DFT (r2SCAN) predicts that rhombohedral ZrTi2B4C (R-3m) (spin-orbit: if heavy) has a lowest principal value of ρe-ph at 300 K from r2SCAN with any correction for spin-orbit interaction of 6.33 μΩ·cm, a ratio of worst-direction to best-direction resistivity in r2SCAN, after any SOC correction of 1.14, a phonon-limited resistivity at 77 K from the Ziman formula (r2SCAN, including any spin-orbit correction) of 0.23 μΩ·cm, a relative increase in electron-phonon resistivity with temperature at 300 K in r²SCAN (spin-orbit correction included, if any) of 0.540 % per K, an electron transport relaxation time τtr at 300 K (Drude model, r2SCAN, incl. any SOC correction) of 50.1 fs and a ħω_p (r2SCAN, incl. any SOC correction) of 3.85 eV.